Simulation summary

* TON-type SiO2 with 3 CF2 bridges: PBE perturbation theory for the electronic part and Born charges, with r2SCAN-D4 force constants static permittivity 3.64
* ZIF with zinc centers, fluorine at ring sites 4 and 5, and chlorine at site 2: PBE perturbation theory with r2SCAN-D4 force constants static permittivity 2.13
* Mg-ZIF (2-CN, 4-H, 5-H): PBE-D4 static permittivity 2.75, density 0.811 g/cm³, largest sphere that fits 10.3 Å
* ZIF with zinc centers, chlorine at ring sites 4 and 5, and hydrogen at site 2: PBE perturbation theory with r2SCAN-D4 force constants static permittivity 2.35
* ZIF with magnesium centers, fluorine at ring sites 4 and 5, and chlorine at site 2: the DFT code (rVV10) static permittivity 2.07, density 1.17 g/cm³, largest sphere that fits 10.3 Å
* ATO framework of SiO2 with CH2 at 6 bridging sites: PBE perturbation theory for the electronic part and Born charges, with r2SCAN-D4 force constants static permittivity 3.72
* ATS-type SiO2 with 0 NH bridges: the DFT code (rVV10) static permittivity 3.18, binding of H2O 33.4 kJ/mol, density 1.68 g/cm³
* ZIF with beryllium centers, hydrogen at ring sites 4 and 5, and fluorine at site 2: PBE perturbation theory with r2SCAN-D4 force constants static permittivity 2.06